First-principles data

ordered Hf0.5Zr0.5O2 (#7), Si-for-Hf substitution, total magnetization (μB): 0 for q = 0, 1 for q = -1, metastable minimum for q = -1 | DD-r2SCAN + one-dimensional multiphonon theory with HSE06 coupling (remark: it has rearranged away from the named sites; from an extrapolated curve; such values missed their lab check badly, and real capture can be far faster) | direct multiphonon electron capture cross-section at room temperature, charge state 0: 1.9e-14 cm²